Calculated properties

Within r2SCAN, W-doped Σ7 (321)[$\bar{1}$11] symmetric tilt grain boundary in fcc Cu (site of lowest segregation energy, one solute atom per 0.96 nm²) is found to have a nearest Cu neighbor distance of the W solute of 2.52 Å, a Q$_{Bader}$(W solute) of 0.64 e, a Hirshfeld magnetic moment of the W solute of 0.00 μ_B and a V$_{Vor}$(W solute) of 13.6 Å3.